Simulation summary

## lutetium-doped wurtzite GaN (33.3% of cation sites), (0001) film, equibiaxial strain +1%, one SQS realization, cell contents Ga32Lu16N48
DFT-r2SCAN results
remark: not checked against measurements
static permittivity perpendicular to c (at fixed strain): 10.76
static permittivity along c (at fixed strain): 13.69

## wurtzite ZnO co-doped with Li (4.17% of cation sites) and B (4.17% of cation sites), no applied stress, one SQS realization with cell contents Zn44Li2B2O48
DFT-HSE06 results
remark: not checked against measurements
static permittivity perpendicular to c (at fixed strain): 8.60
static permittivity along c (at fixed strain): 9.27

## calcium-doped wurtzite Zn0.67Mg0.33O (4.17% of cation sites), no applied stress, one SQS realization with cell contents Zn30Mg16Ca2O48
DFT-r2SCAN results
remark: not checked against measurements
static permittivity perpendicular to c (at fixed strain): 7.31
static permittivity along c (at fixed strain): 8.45

## scandium-doped wurtzite GaN (16.7% of cation sites), (0001) film, equibiaxial strain +2%, one SQS realization, cell contents Ga40Sc8N48
DFT (LDA) results
remark: not checked against measurements
static permittivity perpendicular to c (at fixed strain): 10.89
static permittivity along c (at fixed strain): 12.81

## wurtzite polymorph of Al0.67Sc0.33N with 2.08 vacancies per 100 cation sites charge-balanced by 2.08 vacancies per 100 N sites, no applied stress, one SQS realization with cell contents Al31Sc16N47
DFT (LDA) results
static permittivity perpendicular to c (at fixed strain): 10.00
static permittivity along c (at fixed strain): 15.15

## boron-doped wurtzite Al0.75Sc0.25N (4.17% of cation sites), no applied stress, one SQS realization with cell contents Al34Sc12B2N48
r2SCAN+rVV10 results
static permittivity perpendicular to c (at fixed strain): 9.49
static permittivity along c (at fixed strain): 12.73

## magnesium-doped wurtzite BeO (4.17% of cation sites), no applied stress, one SQS realization with cell contents Be46Mg2O48
DFT (LDA) results
remark: not checked against measurements
static permittivity perpendicular to c (at fixed strain): 6.73
static permittivity along c (at fixed strain): 7.51
optical permittivity perpendicular to c: 3.09
optical permittivity along c: 3.16

## wurtzite polymorph of Ga0.75Sc0.25N with 4.17 vacancies per 100 cation sites charge-balanced by 4.17 vacancies per 100 N sites, no applied stress, one SQS realization with cell contents Ga34Sc12N46
DFT-HSE06 results
remark: not checked against measurements
static permittivity perpendicular to c (at fixed strain): 10.95
static permittivity along c (at fixed strain): 12.86

## wurtzite AlN with In on 33.3% of the cation sites, (0001) film at -3% biaxial strain, one quasi-random Al32In16N48 cell
DFT-r2SCAN results
remark: not checked against measurements
static permittivity perpendicular to c (at fixed strain): 8.63
static permittivity along c (at fixed strain): 9.97

## wurtzite AlN co-doped with Zn (12.5% of cation sites) and Mo (4.17% of cation sites), no applied stress, one SQS realization with cell contents Al40Zn6Mo2N48
DFT-r2SCAN results
static permittivity perpendicular to c (at fixed strain): 9.34
static permittivity along c (at fixed strain): 11.79

## wurtzite polymorph of GaN with 4.17 vacancies per 100 cation sites charge-balanced by 4.17 vacancies per 100 N sites, supercell of Ga46N46, σ_ij = 0 for all components
DFT (LDA) results
static permittivity perpendicular to c (at fixed strain): 10.04
static permittivity along c (at fixed strain): 12.21

## wurtzite ZnO doped with La (8.33% of cation sites), charge-compensated by cation vacancies (4.17% of cation sites), no applied stress, one SQS realization with cell contents Zn42La4O48
DFT-PBEsol results
remark: not checked against measurements
static permittivity perpendicular to c (at fixed strain): 12.76
static permittivity along c (at fixed strain): 11.98

## wurtzite AlN co-doped with Ga (12.5% of cation sites) and Y (12.5% of cation sites), no applied stress, one SQS realization with cell contents Al36Ga6Y6N48
DFT-HSE06 results
static permittivity perpendicular to c (at fixed strain): 8.94
static permittivity along c (at fixed strain): 10.80

## wurtzite GaN with Gd on 16.7% of the cation sites, (0001) film at +1% biaxial strain, one quasi-random Ga40Gd8N48 cell
r2SCAN+rVV10 results
remark: not checked against measurements
static permittivity perpendicular to c (at fixed strain): 11.11
static permittivity along c (at fixed strain): 12.99

## wurtzite AlN co-doped with Ca (16.7% of cation sites) and Ti (16.7% of cation sites), (0001) film, equibiaxial strain +1%, one SQS realization, cell contents Al32Ca8Ti8N48
DFT (LDA) results
remark: not checked against measurements
static permittivity perpendicular to c (at fixed strain): 10.80
static permittivity along c (at fixed strain): 13.44

## wurtzite GaN co-doped with Zn (8.33% of cation sites) and Hf (8.33% of cation sites), no applied stress, one SQS realization with cell contents Ga40Zn4Hf4N48
DFT-PBEsol results
remark: not checked against measurements
static permittivity perpendicular to c (at fixed strain): 10.75
static permittivity along c (at fixed strain): 13.17